When the dilute limit of As doping in A15 Mo3Si in Pm-3n is calculated with r²SCAN, the solution energy of As on the Si site is -0.19 eV, the solution energy of As on the Si site at saturation is 0.52 eV, the misfit volume of substitutional arsenic on the silicon sublattice is 1.7 Å3 and the As–vacancy binding energy for As on the Si site is 0.45 eV.